Calculated properties

When K4Fe(P3O9)2·4H2O in P-1 (temperature: 100) is calculated with r²SCAN+U, the r2SCAN+U BTE 4ph share of heat-carrying phonon scattering at T = 100 K is 25.8 % and the mean free path at which the normalized cumulative κ_ph reaches 0.5 at 100 K in r²SCAN+U BTE calculations is 24.9 nm.